Crystal & Space group & Case & Functional & Remark & Result \\
\hline
germanium & - & substitutional selenium, ground-state configuration in each charge state & DD-r²SCAN & - & V$_{rel}$ (q = +1, E$_{F}$ = VBM) 11.3 Å³; relaxation volume for q = +1, E$_{F}$ at the CBM 19.1 Å³; change in formation energy per unit tensile biaxial strain in the (001) plane for charge state +1 with the Fermi level at the valence band maximum -68 meV/%; dE^f/dε under [110] uniaxial tension, charge state +1, E$_{F}$ = E$_{V}$ -33 meV/% \\
wurtzite GaN & P63mc & Zn on Ga's site next to Zn on Ga's site, in its lowest form at each charge & r2SCAN meta-GGA & the pair may not be bound; not checked against measurements & V$_{rel}$ (q = -2, E$_{F}$ = VBM) 3.9 Å³; relaxation volume for q = -2, E$_{F}$ at the CBM -7.5 Å³; change in formation energy per unit tensile biaxial strain in the (001) plane for charge state -2 with the Fermi level at the valence band maximum -18 meV/%; strain derivative of the defect formation energy for uniaxial stress along [100] (tensile strain positive), charge state -2, E$_{F}$ at the VBM, minimum over defect orientations -7 meV/%; formation energy change per unit tensile strain under [100] uniaxial stress, highest value over orientations, q = -2, E$_{F}$ at the valence band maximum -5 meV/% \\
β-Ga2O3 & C2/m & Be on Ga's site next to Si on Ga's site, in its lowest form at each charge & r2SCAN meta-GGA & not checked against measurements & defect relaxation volume for q = 0 -12.4 Å³; slope of the defect formation energy versus biaxial strain in the (001) plane (tensile positive) for charge state 0 168 meV/%; strain derivative of the defect formation energy under uniaxial tension along [100], charge state 0 12 meV/% \\
zinc-blende ZnSe & F-43m & Cl on Se's site next to In on Zn's site, in its lowest form at each charge & DD-r²SCAN & the pair may not be bound; not checked against measurements & V$_{rel}$ (q = +2, E$_{F}$ = VBM) 22.3 Å³; relaxation volume for q = +2, E$_{F}$ at the CBM 44.7 Å³; change in formation energy per unit tensile biaxial strain in the (001) plane for charge state +2 with the Fermi level at the valence band maximum -77 meV/%; strain derivative of the defect formation energy for uniaxial stress along [110] (tensile strain positive), charge state +2, E$_{F}$ at the VBM, minimum over defect orientations -41 meV/%; formation energy change per unit tensile strain under [110] uniaxial stress, highest value over orientations, q = +2, E$_{F}$ at the valence band maximum -36 meV/% \\
diamond cubic Si & Fd-3m & B on Si's site next to Se on Si's site, in its lowest form at each charge & DD-r²SCAN & - & V$_{rel}$ (q = +1, E$_{F}$ = VBM) -10.2 Å³; relaxation volume for q = +1, E$_{F}$ at the CBM -13.0 Å³; change in formation energy per unit tensile biaxial strain in the (001) plane for charge state +1 with the Fermi level at the valence band maximum 80 meV/%; strain derivative of the defect formation energy for uniaxial stress along [110] (tensile strain positive), charge state +1, E$_{F}$ at the VBM, minimum over defect orientations 23 meV/%; formation energy change per unit tensile strain under [110] uniaxial stress, highest value over orientations, q = +1, E$_{F}$ at the valence band maximum 52 meV/% \\
rutile tin dioxide & P4$_{2}$/mnm & gallium–aluminum defect pair (Ga$_\text{Sn}$–Al$_\text{Sn}$), ground-state configuration in each charge state & HSE06 hybrid DFT & the pair may not be bound; not checked against measurements & V$_{rel}$ (q = -2, E$_{F}$ = VBM) -10.6 Å³; relaxation volume for q = -2, E$_{F}$ at the CBM -28.2 Å³; change in formation energy per unit tensile biaxial strain in the (001) plane for charge state -2 with the Fermi level at the valence band maximum 103 meV/%; dE^f/dε under [100] uniaxial tension, charge state -2, E$_{F}$ = E$_{V}$ 21 meV/% \\
4H-silicon carbide & - & vacancy–titanium defect pair (V$_\text{C}$–Ti$_\text{Si}$), ground-state configuration in each charge state & DD-r²SCAN & the spin is unsure; not checked against measurements & defect relaxation volume for q = 0 0.6 Å³; slope of the defect formation energy versus biaxial strain in the (001) plane (tensile positive) for charge state 0 63 meV/%; dE_f/dε for uniaxial stress ∥ [100] (ε > 0 in tension, q = 0, min. over orientations) -9 meV/%; maximum ∂E$_{form}$/∂ε over orientations, uniaxial tension along [100] with lateral relaxation, charge state 0 94 meV/% \\
monoclinic zirconia & P2$_{1}$/c & silicon–niobium defect pair (Si$_\text{Zr}$–Nb$_\text{Zr}$), ground-state configuration in each charge state & HSE06 hybrid DFT & not checked against measurements & defect relaxation volume for q = 0 -1.8 Å³ \\
o-hafnium oxide & Pca2$_{1}$ & hydrogen–titanium defect pair (H$_\text{i}$–Ti$_\text{Hf}$), ground-state configuration in each charge state & r2SCAN meta-GGA & not checked against measurements & V$_{rel}$ (q = -2, E$_{F}$ = VBM) 3.3 Å³; relaxation volume for q = -2, E$_{F}$ at the CBM -0.3 Å³ \\
cubic boron nitride & - & magnesium–carbon defect pair (Mg$_\text{B}$–C$_\text{N}$), ground-state configuration in each charge state & r2SCAN meta-GGA & not checked against measurements & defect relaxation volume for q = 0 11.1 Å³; slope of the defect formation energy versus biaxial strain in the (001) plane (tensile positive) for charge state 0 -425 meV/%; dE_f/dε for uniaxial stress ∥ [110] (ε > 0 in tension, q = 0, min. over orientations) -247 meV/%; maximum ∂E$_{form}$/∂ε over orientations, uniaxial tension along [110] with lateral relaxation, charge state 0 -181 meV/% \\
corundum (alumina) & - & carbon–carbon defect pair (C$_\text{O}$–C$_\text{Al}$), ground-state configuration in each charge state & r2SCAN meta-GGA & not checked against measurements & V$_{rel}$ (q = -3, E$_{F}$ = VBM) 15.1 Å³; relaxation volume for q = -3, E$_{F}$ at the CBM -8.8 Å³; change in formation energy per unit tensile biaxial strain in the (001) plane for charge state -3 with the Fermi level at the valence band maximum -672 meV/%; strain derivative of the defect formation energy for uniaxial stress along [100] (tensile strain positive), charge state -3, E$_{F}$ at the VBM, minimum over defect orientations -295 meV/%; formation energy change per unit tensile strain under [100] uniaxial stress, highest value over orientations, q = -3, E$_{F}$ at the valence band maximum -158 meV/% \\
gallium phosphide & - & vacancy–nitrogen defect pair (V$_\text{Ga}$–N$_\text{P}$), ground-state configuration in each charge state & HSE06 hybrid DFT & not checked against measurements & V$_{rel}$ (q = -1, E$_{F}$ = VBM) -22.3 Å³; relaxation volume for q = -1, E$_{F}$ at the CBM -19.1 Å³; change in formation energy per unit tensile biaxial strain in the (001) plane for charge state -1 with the Fermi level at the valence band maximum 139 meV/%; strain derivative of the defect formation energy for uniaxial stress along [110] (tensile strain positive), charge state -1, E$_{F}$ at the VBM, minimum over defect orientations 19 meV/%; formation energy change per unit tensile strain under [110] uniaxial stress, highest value over orientations, q = -1, E$_{F}$ at the valence band maximum 117 meV/% \\
β-silicon nitride & P6$_{3}$/m & vacancy–hafnium defect pair (V$_\text{N}$–Hf$_\text{Si}$), ground-state configuration in each charge state & r2SCAN meta-GGA & not checked against measurements & V$_{rel}$ (q = -1, E$_{F}$ = VBM) 8.7 Å³; relaxation volume for q = -1, E$_{F}$ at the CBM 6.4 Å³; change in formation energy per unit tensile biaxial strain in the (001) plane for charge state -1 with the Fermi level at the valence band maximum -231 meV/%; strain derivative of the defect formation energy for uniaxial stress along [100] (tensile strain positive), charge state -1, E$_{F}$ at the VBM, minimum over defect orientations -125 meV/%; formation energy change per unit tensile strain under [100] uniaxial stress, highest value over orientations, q = -1, E$_{F}$ at the valence band maximum -33 meV/% \\
cubic yttrium oxide & Ia$\bar{3}$ & carbon at an interstitial site, in the energetically most favorable arrangement on its migration route & HSE06 hybrid DFT & a rival form or path lies close; not checked against measurements & V$_{rel}$ (q = -2, E$_{F}$ = VBM) 12.5 Å³; relaxation volume for q = -2, E$_{F}$ at the CBM 3.3 Å³ \\
alpha-quartz silica & - & magnesium–magnesium defect pair (Mg$_\text{Si}$–Mg$_\text{Si}$), ground-state configuration in each charge state & HSE06 hybrid DFT & depends on the cell's size; not checked against measurements & V$_{rel}$ (q = -1, E$_{F}$ = VBM) 35.8 Å³; relaxation volume for q = -1, E$_{F}$ at the CBM 19.0 Å³ \\
hafnon (hafnium silicate) & - & hydrogen–titanium defect pair (H$_\text{i}$–Ti$_\text{Hf}$), ground-state configuration in each charge state & DD-r²SCAN & not checked against measurements & defect relaxation volume for q = 0 0.3 Å³ \\